PBEsol run on α-cristobalite SiO2(101) with 4.9 single silanols per nm², band of the Hf-O stretch of OH bonded to Hf (mixed with the Ti-O stretch of O bonded to C, Hf and Ti; Hf-O stretch of O bonded to Hf and Ti; 2 modes per cell) at the reacting site after the step Hf-O-H* + Ti(OMe)4 → Hf-O-Ti(OMe)3* + MeOH (earlier: HfCl4 binds at O-H and loses Cl as HCl, then H2O replaces the grafted group's Cl with OH, releasing HCl (three times)), 1.6 nm² cell (remark: the product may have lower forms) finished: mean length of the bonds involved in the stretch = 2.058 Å